Calculated properties

BHOC(CH$_{3}$)(CHC(CH$_{3}$)(O))(a) → BOC(CH$_{3}$)(CHC(CH$_{3}$)(O))(a) + H(a) on iridium(211) was studied in harmonic transition-state theory on optB88-vdW//rev-vdW-DF2 (remark: the same calculation in rev-vdW-DF2 missed its lab check on barriers), where its log10(k$_{f}$/s⁻¹) at 200 °C equals 9.6, its log10(k$_{f}$/s⁻¹) at 300 °C equals 10.3, its log10(k$_{f}$/s⁻¹) at 400 °C equals 10.7 and its log10 of the site-normalized backward rate constant in s⁻¹ at unit coverages, 300 °C equals 2.8. the fragmentation of surface-bound Al(N(CH3)2)Cl2 into AlCl2 and N(CH3)2 adsorbates on the aluminum-terminated (110) facet of Al3Ti was studied in harmonic transition-state theory on r²SCAN+rVV10//rev-vdW-DF2 (remark: the same calculation in rev-vdW-DF2 missed its lab check on barriers), where its log10(k$_{f}$/s⁻¹) at 200 °C equals 3.1, its log10(k$_{f}$/s⁻¹) at 300 °C equals 5.0, its log10(k$_{f}$/s⁻¹) at 400 °C equals 6.3, its log10 of the site-normalized backward rate constant in s⁻¹ at unit coverages, 300 °C equals 7.4 and its log10 of the reactive sticking coefficient at 300 °C equals 0.0. *IrI$_{2}$ → *IrI + *I on the Al/Ir-terminated IrAl(110) facet was studied in harmonic transition-state theory on optB88-vdW//rev-vdW-DF2 (remark: the same calculation in rev-vdW-DF2 missed its lab check on barriers), where its log10(k$_{f}$/s⁻¹) at 200 °C equals 6.2, its log10(k$_{f}$/s⁻¹) at 300 °C equals 7.4, its log10(k$_{f}$/s⁻¹) at 400 °C equals 8.2 and its log10 of the site-normalized backward rate constant in s⁻¹ at unit coverages, 300 °C equals 10.5. Within harmonic transition-state theory on RPBE//rev-vdW-DF2, the splitting of cyclo[CH(SiCl)CHCHCHCH] into cyclo[CH(Si)CHCHCHCH] and atomic chlorine on silicon-terminated MnP-type RhSi(011) (all species adsorbed, axes b < a < c) is found to have a log10(k$_{f}$/s⁻¹) at 200 °C of 12.9, a log10(k$_{f}$/s⁻¹) at 300 °C of 12.9, a log10(k$_{f}$/s⁻¹) at 400 °C of 12.9 and a log10 of the site-normalized backward rate constant in s⁻¹ at unit coverages, 300 °C of 11.3.